First-principles data

Compound & Space group & System & Functional & Largest local spin magnetic moment μ_spin [μ_B] \\
\hline
NiAs-type manganese(II) selenide & No. 194 & (0001) biaxial strain, ε = +2% & DFT (PBEsol) & 4.091 \\